Simulation summary

| compound | space group | functional | result |
|---|---|---|---|
| SrRuAs2 | P4/nmm | r²SCAN | reflectance trough wavelength 430 nm; reflectivity at the dip 36 % |
| triclinic KAg2MnCl6 | P1 | r2SCAN+U+rVV10 | resistivity–mean free path product along the worst axis 225 ×10⁻¹⁶ Ω m²; degree of spin polarization of the current 96 % |
| orthorhombic TlScP2S6 | Fdd2 | r2SCAN+rVV10 | V_zz at the Tl nucleus -8.39 ×10²¹ V/m²; (V_xx − V_yy)/V_zz at the Tl site 0.15; V_zz at the Sc nucleus -0.96 ×10²¹ V/m²; (V_xx − V_yy)/V_zz at the Sc site 0.79; magnitude of C_Q(Sc) 5.13 MHz; highest Sc NQR frequency 1.03 MHz |
| hexagonal Zr6AgTe2 | P-62m | r²SCAN | average interband ε₂ between 800 and 2500 nm 41 |